{"compound": "CaCuV₂O₇", "space_group": "P2/c", "method": "r2SCAN meta-GGA", "electron mass (along c) [m_e]": 7.1, "electron mass (along b) [m_e]": 28}
{"compound": "YBO₃", "space_group": "P1̄", "method": "r2SCAN meta-GGA", "distance to the next valence band [eV]": 0.18}
{"compound": "CsPbBrF₂", "space_group": "Cmcm", "method": "r2SCAN meta-GGA", "electrons per atom (filled shells, Br 4p)": 5.7, "band centre from the valence band top (filled shells, Br 4p) [eV]": -0.39, "electrons per atom (filled shells, F 2p)": 5.6, "band centre from the valence band top (filled shells, F 2p) [eV]": -3.16}
{"compound": "NbMnFeSn", "space_group": "F-43m", "method": "r2SCAN meta-GGA", "electrons per atom (filled shells, Sn 5s)": 1.3, "band centre from the Fermi level (filled shells, Sn 5s) [eV]": -8.92, "electrons per atom (filled shells, Sn 5p)": 3.1, "band centre from the Fermi level (filled shells, Sn 5p) [eV]": -3.97}
{"compound": "SrTiF₆·2H₂O", "space_group": "P2₁/c", "method": "r2SCAN + spin-orbit coupling", "r2SCAN gap with the coupling [eV]": 4.78}
{"compound": "Rb₃VO₃S", "space_group": "P2₁/m", "method": "r2SCAN meta-GGA", "electrons per atom (filled shells, Rb 4p)": 6.0, "band centre from the valence band top (filled shells, Rb 4p) [eV]": -9.69, "electrons per atom (filled shells, V 3d)": 3.1, "band centre from the valence band top (filled shells, V 3d) [eV]": -2.92, "electrons per atom (filled shells, O 2p)": 4.9, "band centre from the valence band top (filled shells, O 2p) [eV]": -2.14}
{"compound": "Hf2Ti4Ga3N3", "space_group": "C2/c", "method": "r2SCAN meta-GGA", "states at Fermi level with spin-orbit coupling [per eV per atom]": 0.37}
{"compound": "PaSc₂Os₃", "space_group": "P3̄m1", "method": "r2SCAN meta-GGA", "mean Bader basin volume (Pa) [Å³]": 18.1, "mean Bader basin volume (Sc) [Å³]": 9.8, "mean Bader basin volume (Os) [Å³]": 23.2}
{"compound": "La₃BeCrS₇", "space_group": "P6₃", "method": "r2SCAN meta-GGA", "net moment [μB per atom]": 0.0}
{"compound": "Rb2KCd2Cl7", "space_group": "I4/mmm", "method": "r2SCAN+rVV10", "field gradient Vzz (Rb) [×10²¹ V/m²]": -1.84, "field gradient's asymmetry (Rb)": 0.00, "quadrupole coupling size (Rb) [MHz]": 5.95, "highest NQR line (Rb) [MHz]": 2.98, "field gradient Vzz (K) [×10²¹ V/m²]": 0.25, "field gradient's asymmetry (K)": 0.00}
{"compound": "K3EuGe2O7", "space_group": "P63/mmc", "method": "r2SCAN meta-GGA", "effective density of valence states at 300 K [per cm³]": 1.5e+21, "distance to the next valence band of its spin [eV]": 0.00, "distance to the valence top of the other spin [eV]": 0.50}
{"compound": "Ag₂ZnAl", "space_group": "P4/mmm", "method": "r2SCAN meta-GGA", "plasma frequency [eV]": 7.93, "rms Fermi velocity [×10⁵ m/s]": 14.7, "resistivity times mean free path [×10⁻¹⁶ Ω m²]": 11.6, "lowest plasma frequency [eV]": 7.92, "highest plasma frequency [eV]": 7.95, "resistivity times mean free path along best axis [×10⁻¹⁶ Ω m²]": 11.6}
{"compound": "Y₃Pd₂Au₃", "space_group": "P6̄2m", "method": "r2SCAN meta-GGA", "reflectance (450 nm) [%]": 46, "reflectance (550 nm) [%]": 42, "reflectance (633 nm) [%]": 54, "reflectance (650 nm) [%]": 55}
{"compound": "Sc3Zn9Ga2", "space_group": "Immm", "method": "r2SCAN meta-GGA", "interband ε2 (0.5 eV)": 87, "interband ε2 (0.75 eV)": 60, "interband ε2 (1 eV)": 39, "interband ε2 (1.25 eV)": 26, "interband ε2 (1.5 eV)": 23, "interband ε2 (2 eV)": 18}
{"compound": "Na₃ScPa₂Te₆", "space_group": "C2/m", "method": "r2SCAN+rVV10", "largest spin moment within a sphere [μB]": 1.38}
{"compound": "RbSrIrCl₆", "space_group": "P312", "method": "r2SCAN+rVV10", "mean electron mass [electron masses]": 4.40}